Simulation summary

osarsite (OsAsS) (P21/c) was studied in GGA-PBEsol, where its mean Os-site bond distance (CN = 7) equals 2.463 Å.